β-gallia in C2/m, nitrogen substituting for oxygen (NO), O site with 3 Ga ligands, mean bond length 1.91 Å, net spin moment 1 μB when the charge is +2 and 0 μB when it is +1, metastable geometry at charge +1
functional: HSE06
remark: such values missed their lab check
relaxation energy (charge +2, from the geometry of charge +1): 1.87 eV
Huang Rhys factor (charge +2, from the geometry of charge +1): 61
effective phonon energy (charge +2, along the +2/+1 configuration coordinate): 28 meV
relaxation energy (charge +1, from the geometry of charge +2): 1.61 eV
Huang Rhys factor (charge +1, from the geometry of charge +2): 51
effective phonon energy (charge +1, along the +2/+1 configuration coordinate): 28 meV

4H-carborundum, rhodium in an interstitial position (Rh_{i}), M_tot = 1 μ_B at q = 0, M_tot = 0 μ_B at q = -1
functional: r2SCAN
remark: such values missed their lab check
relaxation energy (charge 0, from the geometry of charge -1): 0.70 eV
Huang Rhys factor (charge 0, from the geometry of charge -1): 24
effective phonon energy (charge 0, along the 0/-1 configuration coordinate): 26 meV
relaxation energy (charge -1, from the geometry of charge 0): 0.55 eV
Huang Rhys factor (charge -1, from the geometry of charge 0): 16
effective phonon energy (charge -1, along the 0/-1 configuration coordinate): 30 meV